Computed values

compound	symmetry	functional	remark	ScN–YN mixing energy (Fm-3m endmembers as reference) [meV per atom]
YScN2	P4/mmm	PBEsol	doubtful: it includes the strain energy of another functional's geometry	92.59